- AuCoCu2P2 (Pmn2_1): PBE E_form -0.05 eV per atom